Crystal  Space group  Method  Real part ε1 of the complex permittivity for 633 nm light  Im(ε) at 633 nm
tetragonal LaPd2PtGe  I4mm  DFT (r2SCAN)  -0.80  18
Mg3Pt2Au  P4/mmm  DFT (r2SCAN)  -16  15
LaPd2In  P63/mmc  DFT (r2SCAN)  -4.9  6.6
tetragonal MnFeSi2  P4/mmm  DFT (r2SCAN)  8.1  11